crystal, case, method, remark, result
corundum (aluminum(III) oxide), Cl interstitial, DD-RSH-CAM, the guest may have taken a host atom's site; this charge state isn't settled, "distance from the Cl atom to its nearest neighbour, Al (charge +1) 2.14 Å; distance from the Cl atom to its nearest neighbour, Al (charge -1) 2.18 Å"
B3 aluminum monophosphide, Cl at the P position, r2SCAN, -, "distance from the Cl atom to its nearest neighbour, Al (charge 0) 2.48 Å; displacement of the Cl atom from the lattice site (charge 0) 0.18 Å"